Computed values

Compound	Space group	Theory	Magnetization M [Bohr magnetons per atom]
Gd2O2Se (gadolinium oxyselenide)	P-3m1	DFT (r2SCAN)	0.00